1. Na3VS2Se2 (space group Fmm2): OFR2 orientationally averaged effective hole mass (harmonic average) 0.618 m_e